Computed values

crystal & space group & case & functional & remark & result \\
\hline
AcCN2F & P21/m & B substituting for C, 1 in 6 & SCAN+rVV10 & doubtful: it includes the strain energy of another functional's geometry & energy of substitution 0.9 eV \\
Li₁₀CuAgO₈ & C2/m & - & TASK & - & threshold energy for strong absorption (10 per micrometer) 2.330 eV; optical reflectivity at a wavelength of 589 nm 18.13 %; n at 589 nm 2.438; k (589 nm) 0.303; n at 193 nm 1.481; k (193 nm) 0.026 \\
CoCu₂Al₃ & P3m1 & neutral point defect Co_Al (next to 9 Al and 3 Co), 54-atom cell & PBEsol & - & average DOS within approximately ±0.4 eV of the Fermi level 0.527 states/eV per atom; spin polarisation near the Fermi level -11.11 %; net spin magnetic moment per cell 4.493 μB; largest atomic spin magnetic moment 0.668 μB \\
Li₂BaCaBi₂ & C2/m & - & PBEsol & - & V/N 28 Å³/atom \\
NaYCo4O8 & F-43m & Pt substituting for Co, 1 in 8 & HSE06 & - & theoretical width of the largest electronic gap close to E_F 3.476 eV; theoretical HOMO-LUMO gap 0.000 eV \\
ScAg2InO4 & P-3m1 & - & TM & doubtful: it includes the strain energy of another functional's geometry & formation enthalpy -1.7 eV/atom \\
Y₂Rh₂Au (100) & P4/mbm & 7.1 Å film & PBEsol & - & work function Φ 3.3 eV \\
HgSnS (010) & P2₁/m & 9.9 Å film & HSE06 & - & electron affinity (EA) 3.9 eV \\